Q: What does DFT-LDA give for Mg/Nb-substituted BaTiO3 in the perovskite structure (1 Ti-site Mg and 2 Ti-site Nb per 8 f.u.) (lowest arrangement found, stress-free, space group Cm, pseudocubic axes a ≤ b ≤ c) (remark: the same calculation in PBEsol on the r2SCAN+rVV10 structure missed its lab check)?
A: The electronic dielectric constant along a is 5.78, the ε^∞_bb is 5.78 and the optical-frequency dielectric constant for E ∥ c is 5.76.

Task: estimate the DFT-LDA result for the layered Ruddlesden-Popper perovskite Sr5Sn4O13 (stress-free, space group Cmc21, the ideal Ruddlesden-Popper cell's axes a ≤ b) (remark: the same calculation in PBEsol on the r2SCAN+rVV10 structure missed its lab check).
Answer: electronic dielectric constant along a 4.24, ε^∞_bb 4.24 and optical-frequency dielectric constant for E ∥ c 4.21

Task: estimate the DFT-LDA result for perovskite-phase GdScO3 ((110) film at -2% biaxial strain, space group Pnma, pseudocubic axes a ≤ b) (remark: the same calculation in PBEsol on the r2SCAN+rVV10 structure missed its lab check).
Answer: electronic dielectric constant along a 4.97, ε^∞_bb 4.97 and optical-frequency dielectric constant for E ∥ c 4.68

Q: What does DFT-LDA give for a rutile cell of 16 TiO2 formula units in which 1 Y and 1 Sb occupy Ti sites (lowest arrangement found, stress-free, space group Cm, the ideal rutile cell's axes a ≤ b) (remark: the same calculation in PBEsol on the r2SCAN+rVV10 structure missed its lab check; the rutile cell can't hold a distortion that may lower it)?
A: The electronic dielectric constant along a is 6.82, the ε^∞_bb is 6.82 and the optical-frequency dielectric constant for E ∥ c is 8.02.